First-principles data

formula & symmetry & functional & remark & mixing enthalpy with respect to P3m1 PdAuAgSn₂ and P3m1 PdAuAgIn₂ [meV atom⁻¹] \\
\hline
rhombohedral Sn₂In₄Ag₃Au₃Pd₃ & R3, No. 146 & HISS & doubtful: the cell and its end members may not have kept one structure & -23.38 \\
rhombohedral Sn₅InAg₃Au₃Pd₃ & R3, No. 146 & r2SCAN+SOC & doubtful: it includes the strain energy of another functional's geometry & -7.307 \\